PET-OMat-S (machine-learned potential) predicts that Nb$_{4}$Mo [I4/m, #87] has a volume per atom of 18 Å3/atom.
DFT (PBEsol) predicts that Y$_{2}$AuMg [Fm$\bar{3}$m, #225] (-2% (111) biaxial strain) has a computed band-gap energy of 0.0 eV.
r2SCAN meta-GGA predicts that Sr$_{2}$RhCdN [P4/mmm, #123] (+2% [001] uniaxial strain) has a unit-cell parameter a of 5.434 Å, a unit cell dimension c of 3.902 Å, a ρ$_{calc}$ of 5.830 g cm⁻³, a mean NN distance of 2.536 Å, a shortest Rh nearest-neighbour distance of 1.951 Å and a longest Rh–X distance (X = first-shell neighbor) of 1.951 Å.
HSE06 hybrid DFT gives hcp Cu (+3% (0001) biaxial strain) an electronic density of states near the Fermi level (within about 0.2 eV) of 0.232 states/eV per atom, a mean carrier speed at the Fermi energy of 13.92 10⁵ m/s, an energy relative to the unstrained structure of 11.15 meV atom⁻¹ and an average in-plane stress (σ$_{xx}$ + σ$_{yy}$)/2 (tensile > 0) of 6.485 GPa.
r²SCAN+D3(BJ) gives C$_{3}$H$_{12}$AlN [R3m, #160] (2 GPa) (remark: doubtful) an electron band mass of 1.68 m_0.
PET-MAD-S 1.6 (machine-learned potential) gives SrAuAl$_{2}$Ge [I4mm, #107] (0.5 GPa) a volume per atom of 21 Å3/atom.
r2SCAN meta-GGA predicts that In2PAs [Pm] (+1.5% biaxial strain in the (100) plane) has a unit-cell parameter a of 7.275 Å, a b of 4.312 Å, a unit cell dimension c of 10.55 Å, a ρ$_{calc}$ of 5.051 g cm⁻³, a mean NN distance of 2.592 Å and a shortest P nearest-neighbour distance of 2.561 Å.
LAK gives Co$_{2}$NiAl$_{4}$ [R$\bar{3}$m, #166] (remark: doubtful: it includes the strain energy of another functional's geometry) a heat of formation of -0.4 eV/atom.
DFT (PBEsol) gives KLi$_{2}$Ag$_{3}$O$_{6}$ [C2/m, #12] (remark: doubtful) a hole conductivity effective mass (directional harmonic mean) of 3.971 m_0.
LAK gives Cr3Sn [Pm-3n] a volume per atom of 14 Å3/atom.
mBEEF predicts that IrCoSi [P4/nmm, #129] has a volume per atom of 12 Å3/atom.
DFT (PBEsol) gives Rb$_{2}$CaMgAs$_{2}$ [P$\bar{4}$m2, #115] a compression modulus of 25 GPa.
r2SCAN meta-GGA predicts that PbSnTe$_{2}$ [P4/mmm, #123] (-0.75% (001) biaxial strain) has a volume per atom of 33 Å3/atom.
HSEsol predicts that hexagonal Ni$_{3}$In (-0.8% [0001] uniaxial strain) has a magnetic moment of 0.4 μB per atom.
DFT (PBEsol) gives Mg$_{3}$Y$_{2}$CuAu [Amm2, #38] a volume per atom of 23 Å3/atom.
WC gives Sc4Co2NiZn [R-3m] an electronic density of states near the Fermi level (within about 0.2 eV) of 0.709 states/eV per atom.